| Crystal | Symmetry | Case | Theory | Remark | Isotropic hf interaction constant a of ⁶⁹Ga [MHz] | ⁶⁹Ga anisotropic hyperfine parameter b (A∥ = a + 2b) [MHz] |
|---|---|---|---|---|---|---|
| GaN | - | gallium-site zinc complexed with a vacancy on the nitrogen sublattice (Zn_Ga–V_N), charge +1, spin 1/2, about Cs symmetry, nucleus: Ga with 3 N at 1.89 Å, 3.51 Å from the atom with the most spin | HSE | this charge is never the stable one; the isotropic part lacks core polarization | 23.5 | 24.6 |
| β-Ga2O3 | C2/m | Li on Ga's site next to N on O's site, charge 0, spin 1/2, on the O site with 3 Ga at a mean 1.91 Å and the Ga site with 6 O at a mean 2.00 Å, about C1 symmetry, nucleus: Ga with 3 O at 1.80 to 1.85 Å and 1 N at 1.94 Å, 1.94 Å from the atom with the most spin | PBEsol on HSE06 geometries | the isotropic part lacks core polarization | -86.7 | 3.52 |